compound & case & functional & remark & shortest bond from adsorbate O to surface Ge [Å] & H-bond distance (shortest), adsorbate O-H donor, H···O acceptor [Å] & largest C-O bond length change upon adsorption [Å] & largest O-H bond length change upon adsorption [Å] & maximum change in C–C bond length upon adsorption [Å] \\
\hline
acetic acid adsorbed on bare rutile GeO2(110) & coverage 0.93 per nm², intact & r²SCAN+rVV10 & at best metastable, as a reacted form is lower in r2SCAN+rVV10 & 1.97 & 1.96 & -0.051 & 0.023 & -0.018 \\